First-principles data

compound & system & functional & remark & smallest eigenvalue of the on-site force-constant matrix of Br [eV/Å²] & on-site force constant of Br along the intermediate principal axis [eV/Å²] & maximum principal value of the onsite force-constant tensor Φ_ii of the bromine atom [eV/Å²] \\
\hline
diamond cubic Si & Br(Si) center, q = +2, spin S = 1/2 & r²SCAN & rough, as an atom is too loosely held to be harmonic & 1.5 & 1.5 & 2.5 \\